First-principles data

According to hybrid DFT (HSE06), the fluorine interstitial neighboring the fluorine interstitial (F<sub>i</sub>–F<sub>i</sub>) in monoclinic InGaZnO<sub>4</sub> (#10) (Ga and Zn ordered in rows, charge -1, spin 1/2, about Cs symmetry, nucleus: O with 2 Ga at 1.91 Å and 1 Zn at 2.24 Å, part of the defect and with the most spin) (remark: this charge is never the stable one) has a ¹⁷O principal hyperfine coupling constant (smallest in magnitude) of 77.5 MHz, a principal component of A(¹⁷O) with the second-largest magnitude of 78.9 MHz, an oxygen-17 hyperfine interaction tensor eigenvalue farthest from zero of -287 MHz and a core-polarisation term of the isotropic ¹⁷O HFCC of 104 MHz.
At the hybrid DFT (HSE06) level, a niobium atom occupying a silicon lattice site (Nb<sub>Si</sub>) in alpha-quartz SiO<sub>2</sub> (charge -1, spin 1, about C2 symmetry, nucleus: O with 2 Si at 1.61 to 1.63 Å, 3.4 Å from the atom with the most spin, mean of 2 alike) shows a ¹⁷O principal hyperfine coupling constant (smallest in magnitude) of -0.14 MHz, a principal component of A(¹⁷O) with the second-largest magnitude of -0.20 MHz, an oxygen-17 hyperfine interaction tensor eigenvalue farthest from zero of -1.29 MHz and a core-polarisation term of the isotropic ¹⁷O HFCC of 0.09 MHz.
According to hybrid DFT (HSE06), a missing titanium atom (v<sub>Ti</sub>) in antiferrodistortive SrTiO<sub>3</sub> (charge -3, spin 1/2, about C1 symmetry, nucleus: O with 2 Ti at 1.88 to 2.05 Å and 2 Sr at 2.58 to 2.60 Å, 2.79 Å from the atom with the most spin) (remark: this charge is never the stable one; some of the distortion may be the host's own) has a ¹⁷O principal hyperfine coupling constant (smallest in magnitude) of -0.08 MHz, a principal component of A(¹⁷O) with the second-largest magnitude of 0.69 MHz, an oxygen-17 hyperfine interaction tensor eigenvalue farthest from zero of -9.07 MHz and a core-polarisation term of the isotropic ¹⁷O HFCC of 2.27 MHz.
At the hybrid DFT (HSE06) level, an oxygen self-interstitial (O<sub>i</sub>) in ferroelectric orthorhombic HfO<sub>2</sub> (charge -1, spin 1/2, about C1 symmetry, nucleus: O with 1 O at 2.00 Å and 3 Hf at 2.06 to 2.32 Å, part of the defect, 2.0 Å from the atom with the most spin) (remark: this charge is never the stable one; the electron may be partly the host's own) shows a ¹⁷O principal hyperfine coupling constant (smallest in magnitude) of -25.2 MHz, a principal component of A(¹⁷O) with the second-largest magnitude of -25.7 MHz, an oxygen-17 hyperfine interaction tensor eigenvalue farthest from zero of -208 MHz and a core-polarisation term of the isotropic ¹⁷O HFCC of 51.9 MHz.
At the hybrid DFT (HSE06) level, a nitrogen atom occupying an oxygen lattice site neighboring a copper atom occupying a zinc lattice site (N<sub>O</sub>–Cu<sub>Zn</sub>) in wurtzite ZnO (#186) (charge 0, spin 1, about C1 symmetry, nucleus: O with 3 Zn at 1.97 to 1.98 Å and 1 Cu at 1.98 Å, 1.98 Å from the atom with the most spin) shows a ¹⁷O principal hyperfine coupling constant (smallest in magnitude) of -4.17 MHz, a principal component of A(¹⁷O) with the second-largest magnitude of -7.20 MHz, an oxygen-17 hyperfine interaction tensor eigenvalue farthest from zero of -22.6 MHz and a core-polarisation term of the isotropic ¹⁷O HFCC of 5.52 MHz.
At the hybrid DFT (HSE06) level, N on O's site in HfSiO4 (I41/amd) (charge +3, spin 1, about C1 symmetry, nucleus: O with 1 Si at 1.63 Å and 2 Hf at 2.10 to 2.26 Å, 2.88 Å from the atom with the most spin) (remark: this charge is never the stable one; a lower, rearranged state exists) shows a ¹⁷O principal hyperfine coupling constant (smallest in magnitude) of -0.60 MHz, a principal component of A(¹⁷O) with the second-largest magnitude of -0.74 MHz, an oxygen-17 hyperfine interaction tensor eigenvalue farthest from zero of -3.94 MHz and a core-polarisation term of the isotropic ¹⁷O HFCC of 0.64 MHz.
According to hybrid DFT (HSE06), a missing oxygen atom neighboring a germanium atom occupying an aluminum lattice site (v<sub>O</sub>–Ge<sub>Al</sub>) in α-Al<sub>2</sub>O<sub>3</sub> (#167) (charge 0, spin 1/2, about C1 symmetry, nucleus: O with 3 Al at 1.82 to 1.93 Å and 1 Ge at 2.05 Å, 2.05 Å from the atom with the most spin) has a ¹⁷O principal hyperfine coupling constant (smallest in magnitude) of -79.3 MHz, a principal component of A(¹⁷O) with the second-largest magnitude of -79.4 MHz, an oxygen-17 hyperfine interaction tensor eigenvalue farthest from zero of -116 MHz and a core-polarisation term of the isotropic ¹⁷O HFCC of 8.56 MHz.
According to hybrid DFT (HSE06), Mn on In's site in bixbyite In2O3 (Ia-3) (charge +1, spin 3/2, on the In site with 6 O at a mean 2.18 Å, about S6 symmetry, nucleus: O with 1 Mn at 1.96 Å and 3 In at 2.21 to 2.28 Å, 1.96 Å from the atom with the most spin, mean of 6 alike) has a ¹⁷O principal hyperfine coupling constant (smallest in magnitude) of -3.13 MHz, a principal component of A(¹⁷O) with the second-largest magnitude of -3.73 MHz, an oxygen-17 hyperfine interaction tensor eigenvalue farthest from zero of 7.44 MHz and a core-polarisation term of the isotropic ¹⁷O HFCC of -2.11 MHz.
According to hybrid DFT (HSE06), an oxygen self-interstitial neighboring an oxygen self-interstitial (O<sub>i</sub>–O<sub>i</sub>) in beta-Ga<sub>2</sub>O<sub>3</sub> (charge +1, spin 1/2, about C1 symmetry, nucleus: O with 3 Ga at 1.84 to 1.94 Å, 2.69 Å from the atom with the most spin) (remark: this charge is never the stable one) has a ¹⁷O principal hyperfine coupling constant (smallest in magnitude) of 0.05 MHz, a principal component of A(¹⁷O) with the second-largest magnitude of 0.23 MHz, an oxygen-17 hyperfine interaction tensor eigenvalue farthest from zero of -8.37 MHz and a core-polarisation term of the isotropic ¹⁷O HFCC of 2.04 MHz.
According to hybrid DFT (HSE06), a missing oxygen atom neighboring a fluorine atom occupying an oxygen lattice site (v<sub>O</sub>–F<sub>O</sub>) in monoclinic ZrO<sub>2</sub> (#14) (charge 0, spin 1/2, on the O site with 4 Zr at a mean 2.21 Å and the O site with 3 Zr at a mean 2.09 Å, about C1 symmetry, nucleus: O with 3 Zr at 2.05 to 2.14 Å, 5.08 Å from the atom with the most spin) has a ¹⁷O principal hyperfine coupling constant (smallest in magnitude) of -4.03 MHz, a principal component of A(¹⁷O) with the second-largest magnitude of -4.14 MHz, an oxygen-17 hyperfine interaction tensor eigenvalue farthest from zero of -6.30 MHz and a core-polarisation term of the isotropic ¹⁷O HFCC of 0.35 MHz.
At the hybrid DFT (HSE06) level, an oxygen self-interstitial (O<sub>i</sub>) in monoclinic HfZrO<sub>4</sub> (#7) (polar orthorhombic phase, Hf and Zr in alternate (001) planes, charge +1, spin 1/2, about C1 symmetry, nucleus: O with 1 O at 1.31 Å, 1 Hf at 2.14 Å and 1 Zr at 2.21 Å, part of the defect and with the most spin) (remark: this charge is never the stable one) shows a ¹⁷O principal hyperfine coupling constant (smallest in magnitude) of 43.9 MHz, a principal component of A(¹⁷O) with the second-largest magnitude of 46.9 MHz, an oxygen-17 hyperfine interaction tensor eigenvalue farthest from zero of -224 MHz and a core-polarisation term of the isotropic ¹⁷O HFCC of 75.2 MHz.